DFT results

formula	case	theory	remark	result
aminated monoclinic HfO2(001), with 3.8 bridging NH2 and 3.8 bridging OH per nm²	reaction O-H* + HfCl4 → O-HfCl3* + HCl at a full inhibitor layer of butanethiol (bound by BuSH + NH2* → C4H9S* + NH3; 3.8 per nm²), less one molecule per cell,, 1.06 nm² cell, gas at 10 Pa	transition-state theory on r2SCAN+rVV10	not checked against measurements; no saddle was found; the products lie above the transition state; the slab has a lower form; with estimated vibrations	base-10 logarithm of the reactive sticking coefficient, 250 °C -0.1
bare (10-10) face of ruthenium	reaction MoCl5 → MoCl4* + Cl* at a full inhibitor layer of aniline (bound by aniline → C6H6N* + ½ H2; 3.3 per nm²), 0.92 nm² cell	rev-vdW-DF2//r2SCAN+rVV10	not checked against measurements; its electronic state is in doubt; r2SCAN+rVV10's magnetism here may be an artefact; the inhibitors move aside, over an unknown barrier	apparent activation energy relative to the separated reactants -0.63 eV; change in transition-state energy due to the inhibitor (inhibited − uninhibited, most favorable site on each) 6.11 eV; reaction energy from the separated reactants to the adsorbed products -0.69 eV